DFT results

compound  space group  case  method  remark  result
N2O  Pnma  at 2 GPa  rVV10  without LO-TO splitting  top zone-centre optical mode 2241 cm^-1
tetragonal Au3InSb2  I4/mmm  -  TM  -  heat of formation -0.02 eV/atom
trigonal LiCdBiF6  P3  -  DFT (PBEsol)  -  C13 64.33 GPa; C33 136.8 GPa; C44 41.32 GPa; polycrystalline Poisson's ratio ν (Hill average) 0.325; polycrystalline longitudinal sound velocity 4.200 km/s; aggregate shear-wave velocity VS 2.136 km/s
orthorhombic TaPt2  Cmcm  +1.5% uniaxial strain along [100], other dimensions held  r2SCAN meta-GGA  without LO-TO splitting  top zone-centre optical mode 173 cm^-1
orthorhombic SrMg2Zr2O7  Imm2  -  HSE06+BSE  -  exciton binding energy (lowest direct state) 0.641 eV; photon energy of the first optically allowed exciton resonance 4.710 eV; n_BSE(589 nm) 2.013
Na2Sc2SeTe3  C2  on the lattice of Na2Ga2SeTe3  HSE06 hybrid DFT  -  calculated Eg (direct) 2.885 eV
monoclinic ordered Hf0.5Ti0.5Ge  P2/m  -  HSE06 hybrid DFT  -  lowest zone-center optical phonon frequency (negative if imaginary) 81.03 cm^-1
cubic Gd3ScO  Pm-3m  +2.4% biaxial strain in the (001) plane, other dimensions held  HISS  not the ground state  D(E) averaged from about 0.2 eV below to about 0.2 eV above EF 0.387 states/eV per atom; spin polarization near EF 41.15 %; maximum local spin moment 7.285 Bohr magnetons; strain energy Es 13.03 meV atom⁻¹; mean in-plane normal stress in the tension-positive convention 3.357 GPa
CuIr3  Cmmm  -  PET-OMat-S (machine-learned potential)  without LO-TO splitting  top zone-centre optical mode 210 cm^-1
hexagonal ordered Zr0.5Ti0.5N  P-6  -  r2SCAN meta-GGA  -  heat of formation -1.55 eV/atom
trigonal BaSr2ZrSn2O9  P3m1  -  DFT-LDA  -  calculated Eg (direct) 3.173 eV
tetragonal CaYSb  P4/nmm  -  HSE12s  -  calculated band-gap energy 0.00 eV